Within PBEsol on rescaled r2SCAN geometries, the interstitial-interstitial B–N complex in molybdenum (space group #229) (108-atom host supercell) (remark: not checked against measurements; the interaction reaches far, so further shells and periodic images may matter; only an order of magnitude, with no vibrational entropy) is found to have a log₁₀ K_eq for the pairing reaction X + Y ⇌ XY at 100 °C (dilute limit, concentrations normalized per host atom) of 6.3 and a log₁₀ K_eq for the pairing reaction X + Y ⇌ XY at 400 °C (dilute limit, concentrations normalized per host atom) of 3.8.